First-principles data

With DD-RSH-CAM, we obtain for Mg(i) in 2H-tungsten(IV) selenide (remark: a further charge may be stable; a lower state may be missing; this method missed its lab check) a most positive stable charge of 2 e and a lowest charge state that is stable of 0.00 e.
Calculations on interstitial N in 3C-SiC [F-43m] (3C polytype, charge 0, spin 1/2, about C2v symmetry) with hybrid DFT (HSE06) yield a spin population summed over all C atoms of 0.83 electrons, a spin population summed over all N atoms of 0.07 electrons and a spin population summed over all Si atoms of 0.10 electrons.
Calculations on the reaction O-H* + HfCp(NMe2)3 → O-Hf(C5H5)(NMe2)2* + HNMe2 (HfCp(NMe2)3 = (cyclopentadienyl)tris(dimethylamido)hafnium) at a full inhibitor layer of aniline (bound by aniline + OH* → C6H6N* + H2O; 4.2 per nm²) on amorphous HfO2 with 6.7 OH per nm² (1.19 nm² cell, gas at 10 Pa) with transition-state theory on optB88-vdW//r2SCAN+rVV10 (remark: not checked against measurements; a surface atom is drawn up, over an unknown barrier; an unconfirmed saddle; one patch of a glass that a learned potential made; with estimated vibrations) yield an activation energy of the reaction from the adsorbed state, from the local Arrhenius slope at 250 °C of 2.09 eV, a common logarithm of the forward reaction rate coefficient (per second, from the adsorbed state) at 250 °C of -12.0 and a log10 of the reactive sticking coefficient at 250 °C of -23.0.
With PBEsol ΔSCF on r2SCAN+rVV10 geometries, we obtain for a Br atom (bonded to Si, and to Ru of the surface; one of 2 alike) of intact adsorbed SiBr4 on pristine RuAl(110) (coverage 1.00 × 10¹⁴ cm⁻²) (remark: not checked against measurements; at best metastable, as a reacted form is lower) a ΔBE(Br 3d5/2) vs. Br bonded to Si in SiBr4(g) (adsorbate-free surface work function Φ added) of -1.35 eV.
Calculations on an isolated pair of neutral Zn and Sr atoms (lowest electronic state found, relative to the separate atoms) with scalar-relativistic r2SCAN (remark: not checked against measurements) yield an interatomic potential at 0.25 Å of 11531.1 eV, an interatomic potential at 0.3 Å of 7444.6 eV, an interatomic potential at 0.35 Å of 4972.2 eV, an interatomic potential at 0.4 Å of 3474.4 eV, an interatomic potential at 0.45 Å of 2480.9 eV and an interatomic potential at 0.5 Å of 1812.2 eV.
With r2SCAN on r2SCAN+rVV10 geometries, we obtain for an N atom (in H3N2; bonded to H and N, and to 2 Mo of the surface) of the adsorbed product of the step N2H4 → NHNH2* + H* (N2H4 dissociates at a bond to H) on O(2×1)/Mo(110) with threefold-hollow adsorption at θ_O = 0.5 (coverage 0.89 × 10¹⁴ cm⁻²) (remark: the product may have lower forms) a ground-state Bader charge of N of -0.85 e, a N Bader charge (core-hole state, incl. hole charge) of -0.89 e and a ΔN_Bader of the adsorbate (core-hole state minus ground state, overestimates charge transfer) of 0.58.
Calculations on TiCl4 adsorbed on a full inhibitor layer of butanethiol (bound by BuSH + OH* → C4H9S* + H2O; 2.7 per nm²) on amorphous TiO2 with 4.1×10¹⁴ OH/cm² (1.46 nm² supercell) with rev-vdW-DF2//r2SCAN+rVV10 (remark: not checked against measurements; one patch of a glass that a learned potential made) yield an adsorption energy for molecular (undissociated) adsorption, negative if favorable of -1.31 eV.
Calculations on the gas-phase dissociation IrCp(PMe3) → Ir(PMe3) + Cp with r2SCAN-D4//ωB97X-D3(BJ) (remark: not checked against measurements) yield a bond dissociation energy at 0 K of 3.15 eV.